Simulation summary

Crystal & Case & Method & Remark & Result \\
\hline
Si-terminated C54-TiSi$_2$(111) surface with adsorbed cyclo[CH(SiI$_2$)CHCHCHCH] & - & rev-vdW-DF2 & - & nearest surface Ti distance from adsorbate Si 2.60 Å; shortest bond from adsorbate Si to surface Si 2.93 Å; nearest surface Si distance from adsorbate I 3.05 Å; I–Si bond length in the adsorbate 2.64 Å; Si–C bond length in the adsorbate 1.98 Å; longest C-C bond length in the adsorbate 1.49 Å \\
adsorbed Si$_3$H$_8$ on Si/Ti-terminated Ti$_5$Si$_3$(0001) & - & rev-vdW-DF2 & the program warned about an electronic state & nearest surface Ti distance from adsorbate Si 2.56 Å; nearest surface Ti distance from adsorbate H 1.85 Å; maximum Si-H bond length within the adsorbate 1.68 Å; longest Si-Si bond length in the adsorbate 2.38 Å \\
Si2H6 adsorbed on bare Ti(0001) & coverage 0.84 per nm², reacted: split into Si2H2 (on Ti) and 4 × H (on Ti), 4 Si-H bonds opened & vdW-DF2 & - & minimum Si-Ti distance between adsorbate Si and surface Ti 2.49 Å \\